Formula & Method & Barrier height Φ$_{Bn}$ [eV] \\
\hline
niobium (110) on top of tetragonal zirconia-type zirconia (001) & r²SCAN+rVV10 with HSE06 band edges & 1.14 \\